According to PBEsol on r2SCAN geometries, an extra Na atom in amorphous Hf41Si11N48 (relaxed from the largest voids, mean over sites) (remark: the same calculation in r2SCAN missed its lab check; a learned potential made the glass; other atoms move most in some hops; single hops understate the barrier to diffusion) has a lowest single-hop migration barrier of 0.97 eV and a solution energy at the saddle point of the lowest-barrier hop, relative to bulk Na of 1.34 eV.
At the RPBE on r2SCAN geometries level, an extra Mg atom in amorphous W64B20N16 (relaxed from the largest voids, mean over sites) (remark: the same calculation in r2SCAN missed its lab check; a learned potential made the glass; a lower path may be missing; the glass settled further at some sites; single hops understate the barrier to diffusion) shows a lowest single-hop migration barrier of 2.14 eV and a solution energy at the saddle point of the lowest-barrier hop, relative to bulk Mg of 3.00 eV.
According to r2SCAN, an extra Ge atom in amorphous W64B20N16 (relaxed from the largest voids, mean over sites) (remark: this method missed its lab check; a learned potential made the glass; a lower path may be missing; the glass settled further at some sites; single hops understate the barrier to diffusion) has a lowest single-hop migration barrier of 1.78 eV and a solution energy at the saddle point of the lowest-barrier hop, relative to bulk Ge of 2.70 eV.
At the PBEsol on r2SCAN geometries level, an Sb atom dissolved interstitially in amorphous W₃₆Si₁₄N₅₀ (initially placed in the largest voids and relaxed, averaged over sites) (remark: the same calculation in r2SCAN missed its lab check; a learned potential made the glass; some hops end in hardly any well; other atoms move most in some hops; the glass settled further at some sites; single hops understate the barrier to diffusion) shows a lowest single-hop migration barrier of 1.99 eV and a solution energy at the saddle point of the lowest-barrier hop, relative to bulk Sb of 2.88 eV.
At the r2SCAN level, an P atom dissolved interstitially in amorphous Ti₄₇N₃₃O₂₀ (initially placed in the largest voids and relaxed, averaged over sites) (remark: this method missed its lab check; a learned potential made the glass; the glass settled further at some sites; some hops don't start from their lowest state; single hops understate the barrier to diffusion) shows a lowest single-hop migration barrier of 1.73 eV and a solution energy at the saddle point of the lowest-barrier hop, relative to bulk P of 1.48 eV.
At the RPBE on r2SCAN geometries level, an Be atom dissolved interstitially in amorphous TiB₂ (initially placed in the largest voids and relaxed, averaged over sites) (remark: the same calculation in r2SCAN missed its lab check; a learned potential made the glass; the glass settled further at some sites; other atoms move most in some hops; single hops understate the barrier to diffusion) shows a lowest single-hop migration barrier of 0.78 eV and a solution energy at the saddle point of the lowest-barrier hop, relative to bulk Be of 0.72 eV.